{"formula": "Sr2Ca5Sn3N2", "sg": "Cmmm", "xc": "r2SCAN", "R(450 nm) [%]": 37, "R(550 nm) [%]": 40, "R(633 nm) [%]": 35, "R(650 nm) [%]": 35}
{"formula": "YNi3Al2", "sg": "P6/mmm", "xc": "r2SCAN", "R(450 nm) [%]": 43, "R(550 nm) [%]": 43, "R(633 nm) [%]": 55, "R(650 nm) [%]": 59}
{"formula": "BaSrPd4Ge2", "sg": "P-6m2", "xc": "r2SCAN", "R(450 nm) [%]": 40, "R(550 nm) [%]": 49, "R(633 nm) [%]": 54, "R(650 nm) [%]": 59}
{"formula": "ScMgNi", "sg": "Cmcm", "xc": "r2SCAN", "R(450 nm) [%]": 56, "R(550 nm) [%]": 60, "R(633 nm) [%]": 64, "R(650 nm) [%]": 64}
{"formula": "Mg2ZnGa", "sg": "P4/mmm", "xc": "r2SCAN", "R(450 nm) [%]": 81, "R(550 nm) [%]": 70, "R(633 nm) [%]": 80, "R(650 nm) [%]": 84}
{"formula": "CaLaPtGe2", "sg": "C2/m", "xc": "r2SCAN", "R(450 nm) [%]": 42, "R(550 nm) [%]": 42, "R(633 nm) [%]": 43, "R(650 nm) [%]": 44}
{"formula": "Cu4GaGe", "sg": "Imma", "xc": "r2SCAN", "R(450 nm) [%]": 59, "R(550 nm) [%]": 60, "R(633 nm) [%]": 67, "R(650 nm) [%]": 70}
{"formula": "LaRuGeF", "sg": "P4/nmm", "xc": "r2SCAN", "R(450 nm) [%]": 33, "R(550 nm) [%]": 41, "R(633 nm) [%]": 42, "R(650 nm) [%]": 41}
{"formula": "Mg3CuZn2", "sg": "Cmcm", "xc": "r2SCAN", "R(450 nm) [%]": 83, "R(550 nm) [%]": 80, "R(633 nm) [%]": 81, "R(650 nm) [%]": 82}
{"formula": "Cs2PdAuBr6", "sg": "I4/mmm", "xc": "r2SCAN+rVV10", "R(450 nm) [%]": 12, "R(550 nm) [%]": 25, "R(633 nm) [%]": 41, "R(650 nm) [%]": 45}
{"formula": "Ba2Zn3SnGe4", "sg": "P-4m2", "xc": "r2SCAN", "R(450 nm) [%]": 58, "R(550 nm) [%]": 56, "R(633 nm) [%]": 56, "R(650 nm) [%]": 56}
{"formula": "CaYPd4Sn2", "sg": "P-6m2", "xc": "r2SCAN", "R(450 nm) [%]": 31, "R(550 nm) [%]": 41, "R(633 nm) [%]": 61, "R(650 nm) [%]": 63}
{"formula": "RhIrP", "sg": "F-43m", "xc": "r2SCAN", "R(450 nm) [%]": 52, "R(550 nm) [%]": 47, "R(633 nm) [%]": 45, "R(650 nm) [%]": 45}
{"formula": "MgZn3", "sg": "P63/mmc", "xc": "r2SCAN", "R(450 nm) [%]": 75, "R(550 nm) [%]": 70, "R(633 nm) [%]": 70, "R(650 nm) [%]": 70}
{"formula": "Sr2Ni2Si", "sg": "R-3m", "xc": "r2SCAN+rVV10", "R(450 nm) [%]": 46, "R(550 nm) [%]": 39, "R(633 nm) [%]": 47, "R(650 nm) [%]": 48}
{"formula": "Au2Sb", "sg": "Cmcm", "xc": "r2SCAN", "R(450 nm) [%]": 64, "R(550 nm) [%]": 72, "R(633 nm) [%]": 77, "R(650 nm) [%]": 77}